Compound	Case	Theory	Remark	Result
N2H4* → 2 NH2* on F-precovered Ir(111) (7.8 F/nm²)	1.03 nm² cell	harmonic transition-state theory on rev-vdW-DF2	this method missed its lab check on clean surfaces' barriers; any barrier to entering the layer is left out	log10 of the reaction probability per collision from the gas (300 °C, if the layer doesn't block it) 0.0
elementary step Ti(CH3)Cl* → Ti(CH3)* + Cl* at the Si/Ti-terminated (0001) surface of Ti5Si3	-	harmonic transition-state theory on rev-vdW-DF2	this method missed its lab check on barriers; the program warned about an electronic state	log10 of the forward rate constant in s⁻¹ (200 °C) 8.1; log10 of the forward rate constant in s⁻¹ (300 °C) 8.9; log10 of the forward rate constant in s⁻¹ (400 °C) 9.4; log10 of the backward rate constant in s⁻¹ (300 °C, per site at unit coverages) 5.5
a 4-atom Co cluster on bare RuO2(110)	lowest form found, unreacted with the surface	r2SCAN+rVV10	this method missed its lab check; the slab's magnetism may be an artefact	binding energy per atom against isolated adatoms (positive if bound) 0.39 eV
gaseous TiCl3(NEt2)	name: trichloro(diethylamido)titanium	binary-encounter-Bethe (BEB) theory on G0W0 levels//ωB97X-D3(BJ)	not checked against measurements	total electron-impact ionization cross section at 10 eV 0.0413 Å²; total electron-impact ionization cross section at 12 eV 0.479 Å²; total electron-impact ionization cross section at 15 eV 3.59 Å²; total electron-impact ionization cross section at 20 eV 9.98 Å²; total electron-impact ionization cross section at 30 eV 18.9 Å²; total electron-impact ionization cross section at 50 eV 26.0 Å²